When an F atom (in C4HF6; bonded to C; F-C 1.36 Å; one of 3 alike) of reacted hexafluorobutadiene (turned into C4HF6 (with H from the slab, on Hf and O)) on hydroxylated monoclinic HfO2(001), with 7.6 bridging OH per nm² (coverage 0.95 per nm²) is calculated with PBEsol ΔSCF on r2SCAN+rVV10 geometries (remark: its lab check passed, but had no case like this; other products may be lower), the F 1s core ionization energy (relative to the vacuum level of the surface with no adsorbate, calibrated using one experimental peak) is 692.61 eV.